Calculated properties

Cd2 In1 O2 Sb1 (I4/mmm); DFT (r2SCAN); near-Fermi-level density of states (DOS, window half-width ≈ 0.2 eV) 0.121 states/eV per atom